- pristine tungsten (110) surface, one impact of a neutral 5 eV O atom, incidence along the surface normal, lateral distance 0.87 Å to an W at the top and 0.84 Å to an W 2.1 Å below the top, slab temperature 0 K, at peak projectile force: RPBE on r2SCAN geometries (remark: not checked against measurements; one trajectory, not a mean) P.E. w.r.t. the resting slab and a non-interacting projectile 1.83 eV
- reaction intermediate (Al(CH3)3 + SiHCl → Al(SiHClCH3)(CH3)2, insertion, gas phase), on the singlet surface but off the reaction path, with the old bonds as well as the new: r2SCAN-D4//ωB97X-D3(BJ) (remark: not checked against measurements) ΔH_298 with respect to the isolated reactants -120.1 kJ mol⁻¹
- interstitial O near the Al2O3/GaN(0001) interface, 0.1 Å into the amorphous Al2O3 from interface 2, the N face, (000-1), of GaN against Al2O3, bonded to 3 Al at charge 0, bonded to 3 Al at charge -2: hybrid DFT (HSE06) (remark: one site in one model; a metastable level; includes a wider rearrangement of the stack; the defect moves or rebonds away from this site; not converged with the cell's size; its depth differs with its charge; this method missed its lab check; includes rebonding) mass-weighted distortion ΔQ (0/-1) 17.7 amu^½ Å
- OH-terminated amorphous HfO2 (6.7 OH nm⁻²), band of the bend of OH bonded to two Hf (the 4th highest in wavenumber of 5 such; one mode per cell) at the reacting site before the step O-H* + MoO2Cl2 → O-MoO2Cl* + HCl, 1.2 nm² surface cell: r2SCAN+rVV10 (remark: not checked against measurements; one small patch, and a learned potential made the glass) integrated IR absorption intensity per cell, polarised along the surface normal 34 km/mol
- clean (0001)-oriented α-Al2O3 surface, Co atom (bonded to 5 C and Co, and to Al of the surface) of intact adsorbed dicobalt hexacarbonyl tert-butylacetylene, coverage 0.73 × 10¹⁴ cm⁻²: PBEsol ΔSCF on r2SCAN+rVV10 geometries (remark: its lab check passed, but had no case like this; its calibration, in a metal, may not carry over; a bond of the surface opens; less sure, as electrons probably drifted into a level that the hole pulls down; less sure for a transition metal in a compound) E_B(Co 2p3/2) (adsorbate-free surface E_vac = 0, calibrated to one experimental line) 786.77 eV
- the gas-phase dissociative ionization e⁻ + YCl2(NEt2) → YCl(NEt2) + Cl⁺ + 2 e⁻: ωB97M-V//ωB97X-D3(BJ) (remark: not checked against measurements) minimum energy thermochemically required for the reaction at 0 K 18.44 eV
- Al–CH3 bond cleavage in Al(acac)(CH3)2* giving Al(acac)(CH3)* + CH3* on Pt(111), acac: acetylacetonate: harmonic transition-state theory on optB88-vdW//rev-vdW-DF2 (remark: the same calculation in rev-vdW-DF2 missed its lab check on barriers) log10 of the reverse reaction rate per site in s⁻¹ at unit coverages and 300 °C 0.1, reactive sticking coefficient at 300 °C (log10) 0.0
- zinc-blende GaAs (F-43m), Cu on Ga's site next to N on As's site, charge -2: DFT (r2SCAN) mean Bader charge on 3 Ga atoms at 2.5 Å from the defect centre 0.91 e, mean Bader charge on 3 As atoms at 3.1 Å from the defect centre -0.60 e, mean Bader charge on 5 As atoms at 4.0 Å from the defect centre -0.68 e, mean Bader charge on 5 Ga atoms at 4.3 Å from the defect centre 0.64 e, mean Bader charge on 3 As atoms at 4.7 Å from the defect centre -0.69 e
- amorphous multicomponent oxide with In, Ga and Zn cations in a mole ratio of 2:3:1, O atom (bonded to 2 Ga and 2 Zn; to 1 In, 2 Ga and 1 Zn without the defect; 3.68 Å from the defect) at an O vacancy holding one H (charge -1; as H on metal; the missing O was bonded to 2 In, 1 Ga and 1 Zn; nearest metals In at 1.7 Å, Zn at 2.2 Å, Ga at 2.3 Å, In at 3.1 Å and Ga at 3.4 Å): HSE06 on r2SCAN geometries (remark: such values missed their lab check; a learned potential made the glass; it may ionize in a larger cell; metals trap two of the electrons, and in HSE06 such forms are almost never as stable as charge +1; the sign means little, as η is near 1) nuclear quadrupole coupling constant C_Q of ¹⁷O 2.82 MHz
- pristine cobalt (0001) substrate, surface Co atom (bonded to H and 9 Co, and to Si of the adsorbate; 0.1 Å above the adsorbate-free surface's top heavy atom; one of 4 alike) beside intact adsorbed Si2H6, coverage 1.19 × 10¹⁴ cm⁻²: r2SCAN on r2SCAN+rVV10 geometries (remark: partly dissociated, with a bond stretched by over 18%; at best metastable, as a reacted form is lower) net Bader charge of the cobalt atom in the ground state -0.11 e, Co Bader charge (core-hole state, incl. hole charge) -0.15 e, Co atomic spin moment (ground state) 1.43 μB, local spin moment of Co in the presence of the core hole 0.34 μB, initial-state Co 2p3/2 CLS range over like atoms (max − min) 0.06 eV
- NH2/NH-terminated β-Si3N4(0001) (6.0 and 6.0 nm⁻², respectively), reaction N-H* + BMe3 → N-BMe2* + CH4 (first ligand exchange), cell area 1.50 nm²: transition-state theory on HSE06-D3(BJ)//r2SCAN+rVV10 with a ωB97M-V cluster correction (remark: r2SCAN+rVV10 missed its lab check on barriers) decadic logarithm of the unimolecular rate constant (s⁻¹) for reaction of the adsorbed complex at 300 °C -0.4, decadic logarithm of the unimolecular rate constant (s⁻¹) for reaction of the adsorbed complex at 400 °C 1.7
- amorphous Ga-Zn oxide (Ga:Zn = 1:1), Ga atom (bonded to 4 O; 3.88 Å from the defect) at an O vacancy (charge 0; the missing O was bonded to 3 Ga; nearest metals Ga at 1.6 Å, Ga at 1.7 Å, Ga at 2.4 Å, Zn at 3.0 Å and Zn at 3.4 Å): LAK on r2SCAN geometries (remark: such values missed their lab check; a learned potential made the glass) C_Q (e²qQ/h) of ⁷¹Ga 22.5 MHz